According to DFT (PBE), ordered Sn0.25Ge0.75 (P3m1) has a density of states within about 0.4 eV of the Fermi level of 0.094 states/eV per atom.